Within DFT (PBEsol), Ca2WO5 (space group C2, #5) (remark: without LO-TO splitting) is found to have a highest zone-center phonon frequency of 815 cm-1.
Ti5Au2Al (space group I4/mmm, #139) was studied in DFT (PBEsol) (remark: without LO-TO splitting), where its highest zone-center phonon frequency equals 309 cm-1.
Hf3Mn2Fe (space group P4/mmm, #123) was studied in DFT (PBEsol) (remark: without LO-TO splitting), where its highest zone-center phonon frequency equals 229 cm-1.
BaLa2Se3 (space group P-3m1, #164) was studied in PET-MAD-S 1.6 (machine-learned potential) (remark: without LO-TO splitting), where its highest zone-center phonon frequency equals 170 cm-1.